Simulation summary

DFT (r2SCAN) run on monoclinic gallium orthoniobate (space group P2/c) finished: principal component of the electric field gradient at the gallium site = 1.71 ×10²¹ V/m², Ga-site field-gradient asymmetry parameter = 0.29, Ga NQCC (absolute value) = 7.05 MHz, max. NQR freq. (Ga) = 3.58 MHz, principal component of the electric field gradient at the niobium site = 9.63 ×10²¹ V/m², Nb-site field-gradient asymmetry parameter = 0.09
DFT (r2SCAN) run on cubic ScFeCo4 (space group F-43m) finished: elastic stiffness C11 = 200 GPa, elastic stiffness C12 = 150 GPa, elastic stiffness C44 = 71.1 GPa
r2SCAN+rVV10 run on C4H16Cl4CuN2O2 (space group C2/c) finished: number of 2p electrons per nitrogen atom in filled states = 3.6, centroid of the occupied N 2p PDOS (E_VBM = 0) = -7.37 eV, number of 1s electrons per hydrogen atom in filled states = 0.5, centroid of the occupied H 1s PDOS (E_VBM = 0) = -6.07 eV, number of 3d electrons per copper atom in filled states = 9.3, centroid of the occupied Cu 3d PDOS (E_VBM = 0) = -1.79 eV
DFT (r2SCAN) run on orthorhombic K2Al2O(OH)6 (space group Aea2) finished: electron effective mass along the b axis = 0.48 mₑ, electron effective mass along a = 0.48 mₑ, electron effective mass along c = 0.49 mₑ